According to DFT-PBE, CeZn2 (Imma) has a formation energy per atom of -0.29 eV/atom.
According to r²SCAN+rVV10, DyAlO3 (P63cm) has a formation energy per atom of -3.63 eV/atom. When DyAlO3 (perovskite, Pnma) is measured, the formation enthalpy is -1794.6 kJ/mol (298 K).